Computed values

Task: estimate the DD-PBE0 on HSE06 geometries result for the complex formed by an arsenic antisite on the gallium site and a gallium antisite on the arsenic site in GaAs (charge -1, spin 1/2, about C3v symmetry, nucleus: Ga with 4 As at 2.45 to 2.46 Å, 6.11 Å from the atom with the most spin, mean of 6 alike) (remark: this charge is never the stable one; the isotropic part lacks core polarization).
Answer: isotropic ⁶⁹Ga hyperfine coupling a 77.4 MHz and axial ⁶⁹Ga hyperfine coupling b (A∥ = a + 2b) 1.64 MHz